compound, symmetry, case, theory, remark, result
monoclinic P21/c Hf0.5Zr0.5O2 co-doped with Sr (3.12%) and Ta (6.25%) on the cation sublattice, -, "stress-free, one quasi-random Zr15Hf14Ta2SrO64 cell", r2SCAN+rVV10, -, effective coordination number of Sr 6.8; mean bond length of Sr 2.371 Å; effective coordination number of O 3.4; mean bond length of O 2.130 Å
amorphous In-Ga-Zn oxide (In:Ga:Zn = 5:1:6), -, "O atom (bonded to 4 Zn; 2.86 Å from the defect) at interstitial H (charge -1; as H on metal; nearest metals Zn at 1.6 Å, In at 2.6 Å, Zn at 2.7 Å, Ga at 3.1 Å and Zn at 3.1 Å)", r2SCAN, "not checked against measurements; a learned potential made the glass; usually not the lowest form at this charge; includes a lasting rearrangement of the glass; without the cell's charged background, about 0.2 eV higher per unit of positive charge; with the core hole its sign may differ", initial-state O 1s binding-energy shift (relative to its element's mean in the defect-free film) 0.08 eV; initial-state O 1s binding-energy shift (relative to the same atom without the defect) 0.13 eV
Sn on Ga's site near the interface of amorphous HfO2 on amorphous InGa3Zn2O8, -, "2.6 Å into the amorphous InGa3Zn2O8 from interface 1, at a site bonded to 4 O, Fermi level at the VBM of amorphous InGa3Zn2O8, against grey Sn and α-Ga", r2SCAN, one site in one model; not checked against measurements, formation energy (charge +1) -0.13 eV
"indium gallium oxide (amorphous, 2 In per 1 Ga)", -, "O atom (neighbours Ga at 2.00 Å (which has 5 O), In at 2.11 Å (6 O), In at 2.16 Å (6 O), In at 2.21 Å (5 O)), defect-free, quenched sample 7, 1 eV broadening, energy scale calibrated to ZnO's measured peak", r2SCAN with half a core hole, such values missed their lab check; a learned potential made the glass, onset of the O K-edge absorption (where the cross-section reaches 0.25 Mb) 531.65 eV; centroid of the O K-edge absorption (over 528 to 548 eV) 539.08 eV; peak energy of the O K-edge absorption (1st of 3 peaks) 534.0 eV; peak energy of the O K-edge absorption (2nd of 3 peaks) 537.4 eV; peak energy of the O K-edge absorption (3rd of 3 peaks) 540.1 eV
gaseous IrCp(thf), -, name: (cyclopentadienyl)(tetrahydrofuran)iridium, binary-encounter-Bethe (BEB) theory on G0W0 levels//ωB97X-D3(BJ), not checked against measurements; a ground state's spin is unsure, peak total electron-impact ionization cross section 36.4 Å²; electron energy at the peak of the ionization cross section 68 eV
gaseous NbMe, -, name: methylniobium, binary-encounter-Bethe (BEB) theory on G0W0 levels//ωB97X-D3(BJ), not checked against measurements, peak total electron-impact ionization cross section 11.4 Å²; electron energy at the peak of the ionization cross section 57 eV
O vacancy with added NH near the interface of amorphous Al2O3 on ZnO(11-20), -, 0.5 Å into the amorphous Al2O3 from interface 1, HSE06, one site in one model; a metastable level; the passivant doesn't stay bonded at the defect; its depth differs with its charge; this method missed its lab check, transition level above valence band of ZnO (+2/+1) 1.66 eV
wurtzite AlN, -, "substitutional titanium on the aluminum site complexed with substitutional yttrium on the aluminum site, charge 0, spin 1/2, about Cs symmetry, nucleus: Ti with 4 N at 1.96 to 2.05 Å, part of the defect and with the most spin", PBEsol on HSE06 geometries, -, net spin on the atom (in its Voronoi cell) 0.710 electrons
α-quartz GeO2, -, "substitutional sulfur on the oxygen site, charge +1, spin 1/2, about C1 symmetry, nucleus: O with 2 Ge at 1.74 to 1.75 Å, 2.98 Å from the atom with the most spin", HSE06, "a lower, rearranged state exists", net p spin on the atom (in its PAW sphere) 0.023 electrons
amorphous In-Ga-Zn oxide (In:Ga:Zn = 1:3:6), -, "O atom (neighbours Ga at 1.82 Å (which has 3 O), Ga at 1.87 Å (4 O), Zn at 2.04 Å (4 O); 1.71 Å from the defect) at an O vacancy holding one H (charge 0; as H on metal; the missing O was bonded to 2 Ga and 1 Zn; nearest metals Ga at 1.7 Å, Zn at 2.0 Å, Ga at 2.3 Å, Zn at 3.2 Å and Ga at 3.3 Å)", r2SCAN, a learned potential made the glass; this form is never the stable one in HSE06, net s spin on the atom (in its PAW sphere) 0.003 electrons; net p spin on the atom (in its PAW sphere) 0.059 electrons
adsorbate-free Ir (111) facet, -, "surface Ir atom (bonded to 9 Ir, and to Cl of the adsorbate; 0.1 Å above the adsorbate-free surface's top heavy atom; one of 2 alike) beside intact adsorbed InCl3, coverage 0.98 per nm²", r2SCAN ΔSCF on r2SCAN+rVV10 geometries, "its lab check passed, but had no case like this; at best metastable, as a reacted form is lower", "core-level Ir 4f7/2 binding energy (from the Fermi level, calibrated to one measured line) 60.60 eV; core-level Ir 4f7/2 binding-energy shift (relative to the substrate's own line) -0.20 eV; initial-state part of the Ir 4f7/2 shift (relative to the substrate's own line) -0.25 eV; final-state (screening) part of the Ir 4f7/2 shift (relative to the substrate's own line) 0.05 eV"
reaction Ni(EtCp)* → Ni* + (EtCp)* on Al-terminated Ni2Al3(10-11), -, -, harmonic transition-state theory on optB88-vdW//rev-vdW-DF2, the same calculation in rev-vdW-DF2 missed its lab check on barriers; the surface itself rearranges; a lower minimum than the products' lies just after the saddle; DFT didn't follow the whole path, "log10 of the backward rate constant in s⁻¹ (300 °C, per site at unit coverages) 3.3"
reaction N(CH3)2* → CH3NCH2* + H* on Si-terminated MnP-type RhSi(011) (axes b < a < c) precovered with 12.6 Si per nm², -, 1.58 nm² cell, harmonic transition-state theory on r2SCAN+rVV10//rev-vdW-DF2, "the same calculation in rev-vdW-DF2 missed its lab check on clean surfaces' barriers; the surface itself rearranges; the search may have missed a lower arrangement of the layer; the barrier may be too low, as DFT didn't follow the whole path", "log10 of the forward rate constant in s⁻¹ (200 °C) 2.5; log10 of the forward rate constant in s⁻¹ (300 °C) 4.5; log10 of the forward rate constant in s⁻¹ (400 °C) 5.9; log10 of the backward rate constant in s⁻¹ (300 °C, per site at unit coverages) 0.9"
"indium gallium oxide (amorphous, 1 In per 1 Ga)", -, "O atom (bonded to 2 In and 1 Ga; 2.44 Å from the defect) at interstitial H (charge +1; as a hydroxyl; nearest metals In at 2.5 Å, In at 2.6 Å, In at 2.7 Å, Ga at 2.8 Å and Ga at 2.8 Å)", HSE06 on r2SCAN geometries, such values missed their lab check; a learned potential made the glass; includes a lasting rearrangement of the glass, quadrupole coupling C_Q of ¹⁷O 4.23 MHz
zinc-blende CdTe, -, "substitutional tantalum on the cadmium site, net spin 1 μB at charge +2 and 2 μB at charge +1", HSE06, such energies were too low in their lab check, vertical emission energy if radiative (electron capture at charge +2) 0.77 eV; vertical photoionization energy (electron release from charge +1) 1.27 eV; vertical emission energy if radiative (hole capture at charge +1) 0.24 eV; vertical photoionization energy (hole release from charge +2) 0.74 eV
H interstitial in amorphous In-Mg-O (In:Mg = 5:1), -, -, DD-PBE0, "a learned potential made the glass; not checked against measurements; some of its traps are shallow in r2SCAN, and may ionise in a larger cell", standard deviation over sites of the energy as a hydroxyl beside two trapped electrons less that as a hydride (charge -1) 0.49 eV
"(Ca, Ti) co-doped layered hexagonal AlN with 16.7% Ca and 16.7% Ti on the cation sites, layers held flat", -, "clamped to the wurtzite phase's (0001) plane at -2% biaxial strain, one quasi-random Al32Ca8Ti8N48 cell", HSE06 on r2SCAN+rVV10 geometries, not checked against measurements, energy relative to the wurtzite film 479.7 meV per formula unit
the reaction H2* + Br* → HBr* + H* on Si-terminated HfSi(210) (axes b < c < a), -, -, optB88-vdW//rev-vdW-DF2, not checked against measurements, reaction energy (each species adsorbed separately) 1.46 eV
interstitial oxygen in low-density amorphous InGaZnO4 (5.53 g/cm³), -, "at a site where it rests at charge 0 as a peroxide ion, with O bonded to Ga at 1.94 Å, In at 2.19 Å, and O bonded to Ga at 2.02 Å, In at 2.14 Å", HSE06 (relaxed in HSE06), "a learned potential made the glass; not checked against measurements, and a related check on crystals missed; one site in one model", transition level below conduction band (0/-1) 0.72 eV; transition level below conduction band (-1/-2) 1.55 eV; transition level above valence band (0/-2) 1.35 eV; transition level above valence band (0/-1) 1.76 eV; transition level above valence band (-1/-2) 0.93 eV
amorphous phase of In-Ga-Zn-O with 10:1:1 cation stoichiometry, -, "O atom (bonded to 4 In; 3.28 Å from the defect) at interstitial H (charge -1; as H on metal; nearest metals Ga at 1.6 Å, In at 2.9 Å, In at 3.1 Å, Zn at 3.2 Å and In at 3.3 Å)", LAK on r2SCAN geometries, such values missed their lab check; a learned potential made the glass; the structure isn't a minimum in HSE06; usually not the lowest form at this charge, quadrupole coupling C_Q of ¹⁷O -2.55 MHz
amorphous In-Ga-Zn oxide (In:Ga:Zn = 2:3:1), -, "Zn atom (bonded to 4 O; 3.20 Å from the defect) at an O vacancy with one H 2.5 Å away (charge -1; as H on metal; the missing O was bonded to 2 Ga and 1 Zn; the metals nearest to the vacant site are Ga at 1.4 Å, Zn at 1.6 Å, Ga at 2.9 Å, Ga at 3.4 Å and Zn at 3.4 Å)", LAK on r2SCAN geometries, "such values missed their lab check; a learned potential made the glass; metals trap two of the electrons, and in HSE06 such forms are almost never as stable as charge +1", quadrupole coupling C_Q of ⁶⁷Zn -35.7 MHz
hydroxylated monoclinic ZrO2(-111) surface (4.5 bridging OH/nm²), -, "Zr atom (in C7H11NZr; bonded to N and 5 C, and to 3 O of the surface) of the adsorbed product of the step O-H* + O-Zr(C5H5)(NMe2)2* → (O)2Zr(C5H5)(NMe2)* + HNMe2 (earlier: ZrCp(NMe2)3 binds at O-H and loses NMe2 as HNMe2), coverage 0.75 per nm²", HSE06 ΔSCF on r2SCAN+rVV10 geometries, "its lab check passed, but had no case like this; its calibration, in a metal, may not carry over; the product may have lower forms; less sure for a transition metal in a compound", "core-level Zr 3d5/2 binding energy (from the vacuum level of the adsorbate-free surface, calibrated to one measured line) 185.52 eV"
"H-passivated Ge(110) slab, one H per top Ge atom, with 0.7 HCl per square nanometre adsorbed on it", -, 1.36 nm² cell, HSE06//r2SCAN+rVV10, "a rebuilt layer, which a real surface needn't reach; r2SCAN+rVV10 missed its lab check on level shifts", highest occupied level of the slab's upper half (relative to vacuum) -4.88 eV; lowest unoccupied level of the slab's upper half (relative to vacuum) -3.45 eV
β-ZrF4(100) with one added ZrF4 unit, -, "reaction Zr* + 4 F* + H2O(g) → ZrF3(OH)(g) + HF(g) at the added Zr atom (originally bonded to 6 F), 1.54 nm² cell", ωB97M-V//r2SCAN+rVV10, r2SCAN+rVV10 missed its lab check on which materials etch, overall reaction energy per atom removed 2.52 eV
PH3 adsorbed on amorphous Ta2O5 with 4.7 OH per nm², -, "coverage 0.79 per nm², intact", r2SCAN+rVV10, "one small patch, and a learned potential made the glass; the surface is metastable, as it has a lower form", net Bader charge on the adsorbate 0.10 e; vacuum level shift on adsorption -0.13 eV
clean (110) facet of In0.5Ga0.5As, -, "etch step *AsH2 + *AsH → *As + AsH3(g) (AsH3 forming from AsH2 and a neighbouring AsH; once the site has reacted with 3 HBr), 1.46 nm² cell", r2SCAN+rVV10, not checked against measurements; a better way to the gas may need less; a higher saddle may lie on the way; the alloy is an ordered stand-in; the initial surface may have a lower form, "overall barrier (largest rise from any state to a later one, desorption included) 1.87 eV"
"t-ZrO2 (101) slab in vacuum (P42/nmc, 6 cation layers)", -, "indexed on a 3.6 × 3.6 × 5.2 Å cell, bare, doped with 2 Sc for Zr and 1 O vacancy per 45 Å² cell, dopants in the outermost cation layer", one-shot HSE06 on r2SCAN+rVV10 orbitals and geometries, the same calculation in r2SCAN+rVV10 missed its lab check; the doped film is only metastable with the dopants in the middle; includes a rearrangement of a face with the dopants in the middle, segregation energy from the film's middle (negative if favorable) -0.479 eV per Sc
zinc-blende BP, F-43m, "F on P's site, charge -1, 1 unpaired electron, F relaxed off the site", r2SCAN, -, on-site force constant of F (softest direction) 3.5 eV/Å²; on-site force constant of F (intermediate direction) 3.7 eV/Å²; on-site force constant of F (stiffest direction) 26.8 eV/Å²
OH⁻-induced splitting of Hf(OH)3-OHf(OH)3 (HfO2 model cluster) at its Hf–O bond under aqueous conditions, -, "6 further explicit waters, etchant at 1 mol/L, hydrolysis", PBE0-D3(BJ)/SMD//B3LYP-D4, "this method missed its lab check; the metal has fewer neighbors than in many solids, so may react far more easily than its film; the metal may hold too few waters; ωB97M-V's barriers on metals are below measured ones; forms with a further bridge, which can be much lower, were left out", "Gibbs energy barrier at 25 °C (largest rise from the reactants or any minimum reached first) 50.2 kJ/mol; log10 of the Eyring rate per bond in s⁻¹ (25 °C, 1 mol/L of etchant) 4.0"
hydrogen loss from adsorbed SiH3CH3 (SiH3CH3* → SiH2CH3* + H*) on the Si-terminated C54-TiSi2(111) slab carrying 4.4 preadsorbed CH3CH(CH3)O/nm², -, 1.36 nm² cell, RPBE//rev-vdW-DF2, "the layer has a lower arrangement that the search missed; the saddle has no imaginary mode on a rigid slab; the surface itself rearranges; counts from the reactant's rearranged layer; the top may be too high, as its layer is in a higher form than the reactant's; the search may have missed a lower arrangement of the layer; a reactant or product has no intact minimum", energy of the transition state relative to the gas-phase reactant 2.24 eV
amorphous In-Ga-Zn oxide (In:Ga:Zn = 3:1:1), -, "In atom (bonded to 6 O; 2.70 Å from the defect) at interstitial H (charge -1; as a hydroxyl; nearest metals In at 2.7 Å, In at 2.7 Å, In at 2.7 Å, In at 2.8 Å and Ga at 3.1 Å)", LAK on r2SCAN geometries, "such values missed their lab check, which had only other elements; a learned potential made the glass; metals trap two of the electrons, and in HSE06 such forms are almost never as stable as charge +1; includes a lasting rearrangement of the glass", quadrupole coupling C_Q of ¹¹⁵In 136 MHz
gaseous CH2F2, -, name: difluoromethane, binary-encounter-Bethe (BEB) theory on G0W0 levels//ωB97X-D3(BJ), not checked against measurements, total electron-impact ionization cross section at 200 eV 4.32 Å²; total electron-impact ionization cross section at 500 eV 2.82 Å²; total electron-impact ionization cross section at 1000 eV 1.79 Å²